First-principles data

Task: estimate the r²SCAN + T-matrix and Boltzmann transport result for Ir_Ge in diamond-cubic germanium (1×10²⁰ cm⁻³ of defects in the -1 charge state, neglecting phonon-carrier scattering) (remark: this method missed its lab check on dopants that give free carriers; rough, as its electronic state depends on the k-points).
Answer: lattice thermal conductivity at 300 K with defect scattering from the mass difference only 40.1 W/m·K and lattice thermal conductivity at 300 K with defect scattering from force-constant changes only 23.5 W/m·K

Q: What does HSE06 on r²SCAN geometries give for an O atom (bonded to 2 In and 1 Zn; to 3 In and 1 Zn without the defect; 2.85 Å from the defect) at an O vacancy holding one H (charge -1; as H on metal; the missing O was bonded to 3 In and 1 Ga; nearest metals Ga at 1.6 Å, In at 1.8 Å, In at 2.3 Å, In at 2.7 Å and In at 3.4 Å) in amorphous InGaZnO_x (In/Ga/Zn molar ratio 3/1/1) (remark: such values missed their lab check; a learned potential made the glass; metals trap two of the electrons, and in HSE06 such forms are almost never as stable as charge +1)?
A: The ¹⁷O C_Q is 4.40 MHz.

Q: What does HSE06-D3(BJ)//r²SCAN+rVV10 give for the etch step H2O2(g) → H2O (near the surface, with no covalent bond to it) + O (on the site's neighbour Si and a further Ge), with the surface's Si-Ge parted (the first reaction of H2O2 near the Si-Si back bond of (*Ge)(*GeH)(*Si)SiH) on Si0.5Ge0.5(100)-2×1 with one H saturating the dangling bond of each dimer atom (near the site: one Si that starts bonded to Si at 2.36, Si at 2.36, Si at 2.39 and Ge at 2.41 Å, 1.22 nm² cell) (remark: its k-points omit Γ, so the gap may be too wide; one random arrangement of the alloy)?
A: The calculated electronic band gap of the thin slab prior to the step, with surface states included is 2.07 eV, the E_HOMO (slab, before reaction, vs. vacuum) is -5.26 eV, the pre-reaction lowest unoccupied energy level of the slab with respect to vacuum is -3.19 eV, the calculated E_gap (thin slab, incl. surface states, TS) is 1.48 eV and the calculated thin-slab band gap including surface states with the products adsorbed is 2.13 eV.

Task: estimate the ωB97X-D3(BJ) result for the transition state of the ligand-exchange reaction RuF5 + SiH3N(CH3)2 → Ru(N(CH3)2)F4 + SiH3F in the gas phase (quartet spin surface).
Answer: absolute frequency of the imaginary mode 138 cm^-1, Hirshfeld group charge Q of the atoms originating from the first reactant -0.12 e and net spin population on the first reactant fragment 2.96